First-principles data

## NiPY [P63/mmc, no. 194], Ni_Y^{0} (site 1 of 2), vs. pure elements, 36 atoms/cell
DFT-HSE06 results
remark: doubtful: it includes the strain energy of another functional's geometry
E_f: 4.42 eV